DFT results

formula	case	theory	remark	result
the gas-phase reaction V(NtBu)(OtBu)3 → V(NtBu)(OH)(OtBu)2 + Me2C=CH2	-	ωB97M-V//PBE0-D3(BJ)	not checked against measurements	reaction enthalpy change, ΔH_rxn (298 K) 75.6 kJ mol⁻¹; free energy change ΔG for the reaction at 298 K, 1 bar 15 kJ mol⁻¹; free energy change ΔG for the reaction at 500 K, 1 bar -29 kJ mol⁻¹; free energy change ΔG for the reaction at 700 K, 1 bar -72 kJ mol⁻¹
gas-phase reaction GaMe3 + H2S → GaMe2(SH) + CH4	-	ωB97M-V//PBE0-D3(BJ)	not checked against measurements	reaction enthalpy change, ΔH_rxn (298 K) -112.6 kJ mol⁻¹; free energy change ΔG for the reaction at 298 K, 1 bar -110 kJ mol⁻¹; free energy change ΔG for the reaction at 500 K, 1 bar -109 kJ mol⁻¹; free energy change ΔG for the reaction at 700 K, 1 bar -108 kJ mol⁻¹
gas-phase reaction Ir(MeCp)(cod) + NH3 → Ir(NH2)(cod) + MeCpH	cod: 1,5-cyclooctadiene	ωB97M-V//PBE0-D3(BJ)	not checked against measurements; a species has a lower, rearranged form	reaction enthalpy change, ΔH_rxn (298 K) 234.8 kJ mol⁻¹; free energy change ΔG for the reaction at 298 K, 1 bar 219 kJ mol⁻¹; free energy change ΔG for the reaction at 500 K, 1 bar 208 kJ mol⁻¹; free energy change ΔG for the reaction at 700 K, 1 bar 197 kJ mol⁻¹
gas-phase formation of IrHF5 and BH2F from IrF6 and BH3 via ligand exchange	-	PW6B95-D3(BJ)//ωB97X-D3(BJ)	not checked against measurements; strong spin-orbit coupling is left out	enthalpy change from reactants to products at 298 K -164.6 kJ mol⁻¹
the gas-phase abstraction Ru(EtCp)(dmpd) + OH → Ru(cyclo[C(CH2CH2)CHCHCHCH])(dmpd) + H2O	dmpd: 2,4-dimethylpentadienyl	PW6B95-D3(BJ)//ωB97X-D3(BJ)	the same calculation in ωB97M-V missed its lab check on transition metals' reaction enthalpies	enthalpy change from reactants to products at 298 K -20.5 kJ mol⁻¹
the gas-phase reaction Zr(NMe2)4 + H2O → Zr(NMe2)3(OH) + HNMe2	-	ωB97M-V//PBE0-D3(BJ)	not checked against measurements	reaction enthalpy change, ΔH_rxn (298 K) -64.1 kJ mol⁻¹; free energy change ΔG for the reaction at 298 K, 1 bar -78 kJ mol⁻¹; free energy change ΔG for the reaction at 500 K, 1 bar -89 kJ mol⁻¹; free energy change ΔG for the reaction at 700 K, 1 bar -100 kJ mol⁻¹
gas-phase reaction Al(CH3)ClF → Al(CH3)F + Cl	-	r2SCAN+rVV10//PBE0-D3(BJ)	not checked against measurements	molar enthalpy of reaction at 298 K 493.2 kJ mol⁻¹
the gas-phase reaction Si(CH3)3(OC(CH3)(CHC(CH3)(O))) → Si(CH2)(CH3)(OC(CH3)(CHC(CH3)(O))) + CH4	-	r2SCAN-D4//PBE0-D3(BJ)	not checked against measurements	molar enthalpy of reaction at 298 K 112.9 kJ mol⁻¹
gas-phase reaction HN(CH3)2 + Si(NH2)(OSiH3)3 → NH3 + Si(OSiH3)3(N(CH3)2)	second reactant: a molecular model of an amino group on oxide; surface modeled: silicon oxynitride	PW6B95-D3(BJ)//ωB97X-D3(BJ)	not checked against measurements	enthalpy change from reactants to products at 298 K -4.1 kJ mol⁻¹
gas-phase reaction BH2Br → BH2 + Br	-	ωB97M-V//PBE0-D3(BJ)	not checked against measurements	molar enthalpy of reaction at 298 K 442.8 kJ mol⁻¹
gas-phase reaction Al(dmap)I2 → Al(CH3N(CH2)CH2CH(CH3)O)I + HI	dmap: 1-dimethylamino-2-propoxide	rev-vdW-DF2//PBE0-D3(BJ)	not checked against measurements	molar enthalpy of reaction at 298 K 256.1 kJ mol⁻¹
gas-phase reaction Ni(iPr-dad)2 → Ni(CH3CH(CH3)NCHCHNCHCH3)(iPr-dad) + CH3	iPr-dad: 1,4-diisopropyl-1,4-diazabutadiene	PBE0-D3(BJ)	not checked against measurements; a ground state's spin is unsure	molar enthalpy of reaction at 298 K 214.8 kJ mol⁻¹; entropy of reaction at 298 K and 1 bar 171 J/(mol K)
the gas-phase reaction Ta(OEt)5 + H2 → TaH(OEt)4 + EtOH	-	PBE0-D3(BJ)	not checked against measurements	reaction enthalpy change, ΔH_rxn (298 K) 114.8 kJ mol⁻¹; entropy of reaction at 298 K and 1 bar 60 J/(mol K)
gas-phase reaction In(CH3)3 + CH3OH → In(CH3O)(CH3)2 + CH4	-	PBE0-D3(BJ)//ωB97X-D3(BJ)	-	enthalpy change from reactants to products at 298 K -66.5 kJ mol⁻¹
gas-phase oxidative addition Ir(acac)(cod) + NH3 → IrH(acac)(NH2)(cod)	acac: acetylacetonate, cod: 1,5-cyclooctadiene	PW6B95-D3(BJ)//ωB97X-D3(BJ)	the same calculation in ωB97M-V missed its lab check on transition metals' reaction enthalpies; a species has a lower, rearranged form	enthalpy change from reactants to products at 298 K 65.9 kJ mol⁻¹
gas-phase reaction SiH2Cl2 + (CH3)2NNH2 → SiH2ClNHN(CH3)2 + HCl	-	PW6B95-D3(BJ)//ωB97X-D3(BJ)	-	enthalpy change from reactants to products at 298 K 23.9 kJ mol⁻¹
gas-phase reaction InH2Br → InH + HBr	-	CCSD(T)//PBE0-D3(BJ)	not checked against measurements	reaction enthalpy change, ΔH_rxn (298 K) 130.6 kJ mol⁻¹
gas-phase reaction BH2(vinyl) → BH + C2H4	-	ωB97M(2)//PBE0-D3(BJ)	not checked against measurements	reaction enthalpy change, ΔH_rxn (298 K) 380.8 kJ mol⁻¹
the gas-phase reaction NiF2 → NiF + F	-	PBE0-D3(BJ)	-	molar enthalpy of reaction at 298 K 485.4 kJ mol⁻¹; entropy of reaction at 298 K and 1 bar 128 J/(mol K)
gas-phase reaction Al(CH3CH(CH2)CH3)2Br → AlH(CH3CH(CH2)CH3)Br + CH3C(CH2)CH3	-	r2SCAN+rVV10//PBE0-D3(BJ)	the same calculation in ωB97M-V missed its lab check	molar enthalpy of reaction at 298 K 113.3 kJ mol⁻¹
gas-phase reaction Al(N(CH3)2)2(EtCp) → Al(cyclo[C(CH2)CHCHCHCH])(N(CH3)2)2 + CH3	-	ωB97M(2)//PBE0-D3(BJ)	not checked against measurements	molar enthalpy of reaction at 298 K 330.4 kJ mol⁻¹
gas-phase ligand exchange Ir(acac)(CO)2 + AlCl3 → IrCl(CO)2 + Al(acac)Cl2	acac: acetylacetonate	ωB97M-V//ωB97X-D3(BJ)	not checked against measurements	enthalpy change from reactants to products at 298 K -49.3 kJ mol⁻¹; reaction Gibbs free energy (T = 100 °C, p = 1 bar) -58.4 kJ mol⁻¹; reaction Gibbs free energy (T = 200 °C, p = 1 bar) -60.7 kJ mol⁻¹; reaction Gibbs free energy (T = 300 °C, p = 1 bar) -62.9 kJ mol⁻¹; reaction Gibbs free energy (T = 400 °C, p = 1 bar) -65.0 kJ mol⁻¹
bimolecular gas-phase abstraction step CH3 + Ga(CH3)3 → CH4 + Ga(CH2)(CH3)2	-	CCSD(T)//ωB97X-D3(BJ)	-	enthalpy change from reactants to products at 298 K -22.7 kJ mol⁻¹
gas-phase reaction Nb(CH3)3Cl2 → Nb(CH2)(CH3)Cl2 + CH4	-	ωB97M-V//PBE0-D3(BJ)	not checked against measurements	molar enthalpy of reaction at 298 K 35.5 kJ mol⁻¹
gas-phase silylation Pt(MeCp)(CH3)3 + SiH4 → Pt(MeCp)(SiH3)(CH3)2 + CH4	-	r2SCAN-D4//ωB97X-D3(BJ)	not checked against measurements	enthalpy change from reactants to products at 298 K -121.0 kJ mol⁻¹
gas-phase reaction Al(Me-amd)I2 → Al(CH3)I2 + CH3NCNCH3	Me-amd: N,N'-dimethylacetamidinate	r2SCAN-D4//PBE0-D3(BJ)	not checked against measurements	molar enthalpy of reaction at 298 K 273.6 kJ mol⁻¹
gas-phase reaction Si(nPr)4 → SiH(nPr)3 + propene	-	r2SCAN-D4//PBE0-D3(BJ)	not checked against measurements	reaction enthalpy change, ΔH_rxn (298 K) 119.4 kJ mol⁻¹
gas-phase reaction W(NEtMe)6 → WH(NEtMe)5 + MeN=CHMe	-	r2SCAN-D4//PBE0-D3(BJ)	not checked against measurements	reaction enthalpy change, ΔH_rxn (298 K) 118.6 kJ mol⁻¹
gas-phase formation of Ga(C2H5)F2 and Al(C2H5)2F from GaF3 and Al(C2H5)3 via ligand exchange	-	PBE0-D3(BJ)//ωB97X-D3(BJ)	not checked against measurements	enthalpy change from reactants to products at 298 K -144.7 kJ mol⁻¹
gas-phase reaction Lu(OiPr)3 → Lu(OH)(OiPr)2 + propene	-	CCSD(T)//PBE0-D3(BJ)	not checked against measurements	reaction enthalpy change, ΔH_rxn (298 K) 61.7 kJ mol⁻¹
gas-phase reaction SiH2Br2 + H2O → SiHBr2(OH) + H2	-	ωB97M-V//PBE0-D3(BJ)	-	reaction enthalpy change, ΔH_rxn (298 K) -95.5 kJ mol⁻¹; free energy change ΔG for the reaction at 298 K, 1 bar -88 kJ mol⁻¹; free energy change ΔG for the reaction at 500 K, 1 bar -84 kJ mol⁻¹; free energy change ΔG for the reaction at 700 K, 1 bar -81 kJ mol⁻¹
the gas-phase abstraction Si(OCH3)4 + H → Si(OCH2)(OCH3)3 + H2	-	r2SCAN-D4//ωB97X-D3(BJ)	-	enthalpy change from reactants to products at 298 K -43.0 kJ mol⁻¹